{"formula": "cubic TiW (110) [bcc (110)] on an orthorhombic Ca3GeO (001) substrate", "xc": "r²SCAN+rVV10", "remark": "this method failed a lab check: work of separation", "interface separation energy [J m⁻²]": 1.46}
{"formula": "a-PrO0.91N0.39–Si interface", "xc": "r²SCAN with hybrid band edges", "remark": "a learned potential made the glass; this method failed its lab check; 4f levels left out", "electron barrier height [eV]": 0.699, "hole barrier height [eV]": 1.082}
{"formula": "largely disordered Cd3Ni on amorphous ZrO2 with 4.5 O/nm² between them", "xc": "r2SCAN", "remark": "a learned potential made the glass", "vacuum work function of the electrode cleaved from the insulator [eV]": 5.027}
{"formula": "cubic CoSi2 (110) on a monoclinic CuAl (10-1) substrate", "xc": "r²SCAN+rVV10", "interface separation energy [J m⁻²]": 2.57, "shortest interatomic distance across the interface [Å]": 2.22, "contact potential difference Φ(CoSi2) − Φ(CuAl) [eV]": 0.51}
{"formula": "P63/mmc Pr(0001) on Fdd2 Ba3P4(010)", "xc": "r²SCAN+rVV10 with HSE06 band edges", "remark": "this method failed a lab check: a barrier's change between two metals on one substrate; 4f levels left out", "n-type barrier height [eV]": 0.21, "p-type barrier height [eV]": 0.86}
{"formula": "monoclinic La2SiO5 (100) on triclinic Bi4O7 (010)", "xc": "r²SCAN+rVV10 with HSE06 band edges", "valence-band edge of La2SiO5 above that of Bi4O7 [eV]": -0.40, "conduction-band edge of La2SiO5 above that of Bi4O7 [eV]": 3.75}
{"formula": "InBi on ZnO(000-1)", "xc": "r2SCAN", "interfacial energy σ [J m⁻²]": 0.74}
{"formula": "Ir (111)/BeO (10−10) interface", "xc": "r²SCAN+rVV10", "interface distance d_int [Å]": 2.43}
{"formula": "cubic ZnS (100) on a cubic LaN (100) substrate", "xc": "r²SCAN+rVV10", "interface separation energy [J m⁻²]": 1.48, "shortest interatomic distance across the interface [Å]": 1.96, "dipole-induced potential shift at the interface [eV]": 1.91}
{"formula": "HfGe on top of GaP (110)", "xc": "r2SCAN", "interfacial energy σ [J m⁻²]": -0.15}
{"formula": "Cu (001)/PbF2 (111) interface", "xc": "r²SCAN+rVV10", "interface distance d_int [Å]": 2.09}
{"formula": "YScO3/BiAl0.75Y0.25O3 on a (001) SrTiO3 substrate", "xc": "a dielectric-dependent hybrid+SOC", "valence-band edge of YScO3 above that of BiAl0.75Y0.25O3 [eV]": -0.907, "calculated band gap of YScO3 [eV]": 6.835, "calculated band gap of BiAl0.75Y0.25O3 [eV]": 3.207}
{"formula": "cubic GaAs (110) on a β-ZrMo2O8 (001) substrate", "xc": "r²SCAN+rVV10", "interface separation energy [J m⁻²]": 0.55, "shortest interatomic distance across the interface [Å]": 2.09, "dipole-induced potential shift at the interface [eV]": 0.08}
{"formula": "1L PtS2/Ru (10-11) interface", "xc": "r²SCAN+rVV10", "remark": "the sheet didn't stay whole", "unrelaxed work of adhesion [J m⁻²]": 2.441, "vertical distance between the monolayer and the surface [Å]": 1.90, "contact work function [eV]": 5.048, "vacuum-level shift ΔE_vac upon sheet adsorption [eV]": 0.419}
{"formula": "hexagonal YB2 (11-20) on a tetragonal BiOF (001) substrate", "xc": "r²SCAN+rVV10", "remark": "this method failed a lab check: work of separation", "interface separation energy [J m⁻²]": 1.22}
{"formula": "rutile-type IrO2 (100) on a tetragonal CdSnAs2 (101) substrate", "xc": "r²SCAN+rVV10", "shortest interatomic distance across the interface [Å]": 2.14, "dipole-induced potential shift at the interface [eV]": 1.18}